formula, space group, system, method, result
ordered In0.5Al0.5N, I-42d, terbium at the indium position, r²SCAN with HSE06 band edges, "N_unpaired (excluding 4f, q = +1) 1; N_unpaired (excluding 4f, q = 0) 0.00"
SmTe2, P4/nmm, "(0 0 1) slab, Te termination above Sm", r²SCAN+rVV10, average surface stress (f_xx + f_yy)/2 (positive in tension) 2.0 N/m